Arsenic diffusing interstitially in diamond (C) (path: the lowest for long-range travel, charge +1) was studied in PBEsol (remark: a change of spin could lower the barrier; the same calculation in r2SCAN missed its lab check), where its lowest principal value of the migration dipole tensor, P_saddle − ⟨P_ground⟩ with the ground state averaged over its orientations (positive when it dilates the lattice) equals -18.7 eV, its middle eigenvalue of ΔP = P_saddle − ⟨P_ground state⟩, with ⟨ ⟩ the average over orientations (positive for lattice expansion) equals 3.1 eV and its largest eigenvalue of ΔP_ij = P_ij(saddle) − ⟨P_ij(ground state)⟩ averaged over orientations (positive for lattice expansion) equals 20.8 eV.
Within PBEsol, arsenic diffusing interstitially in fluorite CaF2 (path: the lowest for long-range travel within one plane, charge -1) (remark: a rival form or path lies close; not checked against measurements) is found to have a lowest principal value of the migration dipole tensor, P_saddle − ⟨P_ground⟩ with the ground state averaged over its orientations (positive when it dilates the lattice) of -6.8 eV, a middle eigenvalue of ΔP = P_saddle − ⟨P_ground state⟩, with ⟨ ⟩ the average over orientations (positive for lattice expansion) of -0.8 eV and a largest eigenvalue of ΔP_ij = P_ij(saddle) − ⟨P_ij(ground state)⟩ averaged over orientations (positive for lattice expansion) of 6.8 eV.
Hafnium diffusing interstitially in 4H-SiC (path: the lowest for long-range travel within one plane, charge +4) was studied in PBEsol (remark: a rival form or path lies close; not checked against measurements), where its lowest principal value of the migration dipole tensor, P_saddle − ⟨P_ground⟩ with the ground state averaged over its orientations (positive when it dilates the lattice) equals -20.7 eV, its middle eigenvalue of ΔP = P_saddle − ⟨P_ground state⟩, with ⟨ ⟩ the average over orientations (positive for lattice expansion) equals -9.0 eV and its largest eigenvalue of ΔP_ij = P_ij(saddle) − ⟨P_ij(ground state)⟩ averaged over orientations (positive for lattice expansion) equals 34.7 eV.
Zn migration by the interstitial mechanism in α-Al2O3 (R-3c) (path: the lowest for long-range travel, charge +2) was studied in r²SCAN (remark: a rival form or path lies close; not checked against measurements), where its lowest principal value of the migration dipole tensor, P_saddle − ⟨P_ground⟩ with the ground state averaged over its orientations (positive when it dilates the lattice) equals 0.2 eV, its middle eigenvalue of ΔP = P_saddle − ⟨P_ground state⟩, with ⟨ ⟩ the average over orientations (positive for lattice expansion) equals 8.9 eV and its largest eigenvalue of ΔP_ij = P_ij(saddle) − ⟨P_ij(ground state)⟩ averaged over orientations (positive for lattice expansion) equals 33.2 eV.
Carbon diffusing interstitially in rock-salt TiN (path: the lowest for long-range travel) was studied in PBEsol (remark: not checked against measurements), where its lowest principal value of the migration dipole tensor, P_saddle − ⟨P_ground⟩ with the ground state averaged over its orientations (positive when it dilates the lattice) equals -13.4 eV, its middle eigenvalue of ΔP = P_saddle − ⟨P_ground state⟩, with ⟨ ⟩ the average over orientations (positive for lattice expansion) equals -3.0 eV and its largest eigenvalue of ΔP_ij = P_ij(saddle) − ⟨P_ij(ground state)⟩ averaged over orientations (positive for lattice expansion) equals 8.2 eV.
Ge migration by the vacancy mechanism in MnP-type NiSi (Pnma) (path: the lowest for long-range travel along one line, on Ni's site, paired with a vacancy of Ni) was studied in r²SCAN (remark: a rival form or path lies close; not checked against measurements), where its lowest principal value of the migration dipole tensor, P_saddle − ⟨P_ground⟩ with the ground state averaged over its orientations (positive when it dilates the lattice) equals 2.0 eV, its middle eigenvalue of ΔP = P_saddle − ⟨P_ground state⟩, with ⟨ ⟩ the average over orientations (positive for lattice expansion) equals 8.6 eV and its largest eigenvalue of ΔP_ij = P_ij(saddle) − ⟨P_ij(ground state)⟩ averaged over orientations (positive for lattice expansion) equals 13.9 eV.
Within PBEsol, fluorine diffusing interstitially in hcp Ru (No. 194) (path: the lowest for long-range travel along one line) (remark: this method missed its lab check) is found to have a lowest principal value of the migration dipole tensor, P_saddle − ⟨P_ground⟩ with the ground state averaged over its orientations (positive when it dilates the lattice) of -19.9 eV, a middle eigenvalue of ΔP = P_saddle − ⟨P_ground state⟩, with ⟨ ⟩ the average over orientations (positive for lattice expansion) of 8.5 eV and a largest eigenvalue of ΔP_ij = P_ij(saddle) − ⟨P_ij(ground state)⟩ averaged over orientations (positive for lattice expansion) of 8.5 eV.
C migration by the vacancy mechanism in cubic Y2O3 (Ia-3) (path: the lowest for long-range travel, on O's site, paired with a vacancy of O, charge 0) was studied in HSE06 (remark: a rival form or path lies close; not checked against measurements), where its lowest principal value of the migration dipole tensor, P_saddle − ⟨P_ground⟩ with the ground state averaged over its orientations (positive when it dilates the lattice) equals 2.5 eV, its middle eigenvalue of ΔP = P_saddle − ⟨P_ground state⟩, with ⟨ ⟩ the average over orientations (positive for lattice expansion) equals 9.7 eV and its largest eigenvalue of ΔP_ij = P_ij(saddle) − ⟨P_ij(ground state)⟩ averaged over orientations (positive for lattice expansion) equals 15.2 eV.
Within HSE06, Zr migration by the interstitial mechanism in BN (F-43m) (path: the lowest for long-range travel, charge +2) (remark: not checked against measurements) is found to have a lowest principal value of the migration dipole tensor, P_saddle − ⟨P_ground⟩ with the ground state averaged over its orientations (positive when it dilates the lattice) of -16.6 eV, a middle eigenvalue of ΔP = P_saddle − ⟨P_ground state⟩, with ⟨ ⟩ the average over orientations (positive for lattice expansion) of -6.9 eV and a largest eigenvalue of ΔP_ij = P_ij(saddle) − ⟨P_ij(ground state)⟩ averaged over orientations (positive for lattice expansion) of 8.6 eV.
Within HSE06, K migration by the interstitial mechanism in wurtzite AlN (P63mc) (path: the lowest for long-range travel within one plane, charge +1) (remark: depends on the cell's size; a rival form or path lies close; not checked against measurements) is found to have a lowest principal value of the migration dipole tensor, P_saddle − ⟨P_ground⟩ with the ground state averaged over its orientations (positive when it dilates the lattice) of -5.4 eV, a middle eigenvalue of ΔP = P_saddle − ⟨P_ground state⟩, with ⟨ ⟩ the average over orientations (positive for lattice expansion) of 11.7 eV and a largest eigenvalue of ΔP_ij = P_ij(saddle) − ⟨P_ij(ground state)⟩ averaged over orientations (positive for lattice expansion) of 13.3 eV.
Cl migration by the interstitial mechanism in diamond cubic Si (Fd-3m) (path: the lowest for long-range travel, charge +1) was studied in DD-r²SCAN (remark: the same calculation in r2SCAN missed its lab check), where its lowest principal value of the migration dipole tensor, P_saddle − ⟨P_ground⟩ with the ground state averaged over its orientations (positive when it dilates the lattice) equals -3.8 eV, its middle eigenvalue of ΔP = P_saddle − ⟨P_ground state⟩, with ⟨ ⟩ the average over orientations (positive for lattice expansion) equals 0.3 eV and its largest eigenvalue of ΔP_ij = P_ij(saddle) − ⟨P_ij(ground state)⟩ averaged over orientations (positive for lattice expansion) equals 8.7 eV.
Within HSE06, migration of the Ti_Hf–V_Hf pair in ferroelectric orthorhombic HfO2 (path: the lowest for long-range travel along one line, charge -4) (remark: a rival form or path lies close; not checked against measurements) is found to have a lowest principal value of the migration dipole tensor, P_saddle − ⟨P_ground⟩ with the ground state averaged over its orientations (positive when it dilates the lattice) of -13.1 eV, a middle eigenvalue of ΔP = P_saddle − ⟨P_ground state⟩, with ⟨ ⟩ the average over orientations (positive for lattice expansion) of -10.4 eV and a largest eigenvalue of ΔP_ij = P_ij(saddle) − ⟨P_ij(ground state)⟩ averaged over orientations (positive for lattice expansion) of 8.7 eV.
Within r²SCAN, nitrogen diffusing interstitially in hexagonal La2O3 (No. 164) (path: the lowest for long-range travel within one plane, charge +3) (remark: not checked against measurements) is found to have a lowest principal value of the migration dipole tensor, P_saddle − ⟨P_ground⟩ with the ground state averaged over its orientations (positive when it dilates the lattice) of -3.1 eV, a middle eigenvalue of ΔP = P_saddle − ⟨P_ground state⟩, with ⟨ ⟩ the average over orientations (positive for lattice expansion) of -1.9 eV and a largest eigenvalue of ΔP_ij = P_ij(saddle) − ⟨P_ij(ground state)⟩ averaged over orientations (positive for lattice expansion) of 5.9 eV.
Within r²SCAN, Zr migration by the interstitial mechanism in alpha-quartz SiO2 (P3221) (path: the lowest for long-range travel along one line, charge +2) (remark: the supercell may bias an open shell's anisotropy; not checked against measurements) is found to have a lowest principal value of the migration dipole tensor, P_saddle − ⟨P_ground⟩ with the ground state averaged over its orientations (positive when it dilates the lattice) of -2.3 eV, a middle eigenvalue of ΔP = P_saddle − ⟨P_ground state⟩, with ⟨ ⟩ the average over orientations (positive for lattice expansion) of 1.3 eV and a largest eigenvalue of ΔP_ij = P_ij(saddle) − ⟨P_ij(ground state)⟩ averaged over orientations (positive for lattice expansion) of 5.4 eV.
Tungsten diffusing interstitially in diamond-cubic Ge (No. 227) (path: the lowest for long-range travel, charge 0) was studied in HSE06 (remark: a change of spin could lower the barrier; a rival form or path lies close; the same calculation in r2SCAN missed its lab check), where its lowest principal value of the migration dipole tensor, P_saddle − ⟨P_ground⟩ with the ground state averaged over its orientations (positive when it dilates the lattice) equals 6.4 eV, its middle eigenvalue of ΔP = P_saddle − ⟨P_ground state⟩, with ⟨ ⟩ the average over orientations (positive for lattice expansion) equals 7.1 eV and its largest eigenvalue of ΔP_ij = P_ij(saddle) − ⟨P_ij(ground state)⟩ averaged over orientations (positive for lattice expansion) equals 12.9 eV.
Cu migration by the vacancy mechanism in Mo (Im-3m) (path: the lowest for long-range travel, on Mo's site, paired with a vacancy of Mo) was studied in PBEsol (remark: this method missed its lab check), where its lowest principal value of the migration dipole tensor, P_saddle − ⟨P_ground⟩ with the ground state averaged over its orientations (positive when it dilates the lattice) equals -4.7 eV, its middle eigenvalue of ΔP = P_saddle − ⟨P_ground state⟩, with ⟨ ⟩ the average over orientations (positive for lattice expansion) equals 0.3 eV and its largest eigenvalue of ΔP_ij = P_ij(saddle) − ⟨P_ij(ground state)⟩ averaged over orientations (positive for lattice expansion) equals 1.7 eV.
Tungsten diffusing interstitially in wurtzite GaN (No. 186) (path: the lowest for long-range travel within one plane, charge +3) was studied in r²SCAN (remark: the supercell may bias an open shell's anisotropy; not checked against measurements), where its lowest principal value of the migration dipole tensor, P_saddle − ⟨P_ground⟩ with the ground state averaged over its orientations (positive when it dilates the lattice) equals -5.8 eV, its middle eigenvalue of ΔP = P_saddle − ⟨P_ground state⟩, with ⟨ ⟩ the average over orientations (positive for lattice expansion) equals 1.8 eV and its largest eigenvalue of ΔP_ij = P_ij(saddle) − ⟨P_ij(ground state)⟩ averaged over orientations (positive for lattice expansion) equals 10.5 eV.
Within PBEsol, sulfur diffusing interstitially in monoclinic InGaZnO4 (No. 10) (with its cations ordered, path: the lowest for long-range travel along one line, charge 0) (remark: a rival form or path lies close; not checked against measurements) is found to have a lowest principal value of the migration dipole tensor, P_saddle − ⟨P_ground⟩ with the ground state averaged over its orientations (positive when it dilates the lattice) of -9.3 eV, a middle eigenvalue of ΔP = P_saddle − ⟨P_ground state⟩, with ⟨ ⟩ the average over orientations (positive for lattice expansion) of 1.9 eV and a largest eigenvalue of ΔP_ij = P_ij(saddle) − ⟨P_ij(ground state)⟩ averaged over orientations (positive for lattice expansion) of 9.3 eV.
Within RPBE, C migration by the interstitial mechanism in hcp Co (P63/mmc) (path: the lowest for long-range travel within one plane) (remark: this method missed its lab check) is found to have a lowest principal value of the migration dipole tensor, P_saddle − ⟨P_ground⟩ with the ground state averaged over its orientations (positive when it dilates the lattice) of -6.4 eV, a middle eigenvalue of ΔP = P_saddle − ⟨P_ground state⟩, with ⟨ ⟩ the average over orientations (positive for lattice expansion) of 2.4 eV and a largest eigenvalue of ΔP_ij = P_ij(saddle) − ⟨P_ij(ground state)⟩ averaged over orientations (positive for lattice expansion) of 10.4 eV.
Within PBEsol, titanium diffusing interstitially in m-ZrO2 (path: the lowest for long-range travel along one line, charge +2) (remark: a change of spin could lower the barrier; not checked against measurements) is found to have a lowest principal value of the migration dipole tensor, P_saddle − ⟨P_ground⟩ with the ground state averaged over its orientations (positive when it dilates the lattice) of 0.9 eV, a middle eigenvalue of ΔP = P_saddle − ⟨P_ground state⟩, with ⟨ ⟩ the average over orientations (positive for lattice expansion) of 11.6 eV and a largest eigenvalue of ΔP_ij = P_ij(saddle) − ⟨P_ij(ground state)⟩ averaged over orientations (positive for lattice expansion) of 25.1 eV.
Within RPBE, helium diffusing interstitially in cubic TiC (path: the lowest for long-range travel) (remark: not checked against measurements) is found to have a lowest principal value of the migration dipole tensor, P_saddle − ⟨P_ground⟩ with the ground state averaged over its orientations (positive when it dilates the lattice) of -7.1 eV, a middle eigenvalue of ΔP = P_saddle − ⟨P_ground state⟩, with ⟨ ⟩ the average over orientations (positive for lattice expansion) of 5.8 eV and a largest eigenvalue of ΔP_ij = P_ij(saddle) − ⟨P_ij(ground state)⟩ averaged over orientations (positive for lattice expansion) of 6.8 eV.
Within DD-r²SCAN, migration of the F_O–V_O pair in rutile GeO2 (No. 136) (path: the lowest for long-range travel, charge +1) (remark: a rival form or path lies close; not checked against measurements) is found to have a lowest principal value of the migration dipole tensor, P_saddle − ⟨P_ground⟩ with the ground state averaged over its orientations (positive when it dilates the lattice) of 13.0 eV, a middle eigenvalue of ΔP = P_saddle − ⟨P_ground state⟩, with ⟨ ⟩ the average over orientations (positive for lattice expansion) of 14.2 eV and a largest eigenvalue of ΔP_ij = P_ij(saddle) − ⟨P_ij(ground state)⟩ averaged over orientations (positive for lattice expansion) of 37.4 eV.
Migration of the As_N–V_N pair in beta-Si3N4 (path: the lowest for long-range travel along one line, charge +1) was studied in PBEsol (remark: not checked against measurements), where its lowest principal value of the migration dipole tensor, P_saddle − ⟨P_ground⟩ with the ground state averaged over its orientations (positive when it dilates the lattice) equals -6.8 eV, its middle eigenvalue of ΔP = P_saddle − ⟨P_ground state⟩, with ⟨ ⟩ the average over orientations (positive for lattice expansion) equals 5.0 eV and its largest eigenvalue of ΔP_ij = P_ij(saddle) − ⟨P_ij(ground state)⟩ averaged over orientations (positive for lattice expansion) equals 12.0 eV.
P migration by the vacancy mechanism in rock-salt ZrN (Fm-3m) (path: the lowest for long-range travel, on N's site, paired with a vacancy of N) was studied in RPBE (remark: not checked against measurements), where its lowest principal value of the migration dipole tensor, P_saddle − ⟨P_ground⟩ with the ground state averaged over its orientations (positive when it dilates the lattice) equals -12.2 eV, its middle eigenvalue of ΔP = P_saddle − ⟨P_ground state⟩, with ⟨ ⟩ the average over orientations (positive for lattice expansion) equals 2.1 eV and its largest eigenvalue of ΔP_ij = P_ij(saddle) − ⟨P_ij(ground state)⟩ averaged over orientations (positive for lattice expansion) equals 29.3 eV.